First-principles data

## CuNb2O6 (copper niobate) in C2/m, #12
DFT-r2SCAN results
E(VB) − E(VB−1) in the spin channel of the valence-band maximum: 0.33 eV

## Na2PbPuSe4 in P2/m
r2SCAN+rVV10 results
E(VB) − E(VB−1) in the spin channel of the valence-band maximum: 0.02 eV

## Eu2TmTaO6 in C2/m
DFT-r2SCAN results
E(VB) − E(VB−1) in the spin channel of the valence-band maximum: 0.00 eV

## MgMnS2 in R3m
DFT-r2SCAN results
E(VB) − E(VB−1) in the spin channel of the valence-band maximum: 0.13 eV

## ordered Rb1.5Na0.5IrO4 in C2/m, #12
DFT-r2SCAN results
E(VB) − E(VB−1) in the spin channel of the valence-band maximum: 0.03 eV

## NaCrTiO4 in Imma
r2SCAN+U results
E(VB) − E(VB−1) in the spin channel of the valence-band maximum: 0.00 eV

## GdKS3Zn in Cmcm, #63
r2SCAN+rVV10 results
E(VB) − E(VB−1) in the spin channel of the valence-band maximum: 0.00 eV

## K2CaVF6 in Fm-3m
r2SCAN+U results
E(VB) − E(VB−1) in the spin channel of the valence-band maximum: 0.00 eV

## F4MnSn in P-1, #2
r2SCAN+U results
E(VB) − E(VB−1) in the spin channel of the valence-band maximum: 0.00 eV

## Cs2LiMoBr6 in Fm-3m
r2SCAN+U+rVV10 results
E(VB) − E(VB−1) in the spin channel of the valence-band maximum: 0.13 eV

## Br2Cl4Cs2Os in I4/mmm, #139
r2SCAN+rVV10 results
E(VB) − E(VB−1) in the spin channel of the valence-band maximum: 0.40 eV

## Rb3S6Sn2U in C2/m, #12
r2SCAN+rVV10 results
E(VB) − E(VB−1) in the spin channel of the valence-band maximum: 0.12 eV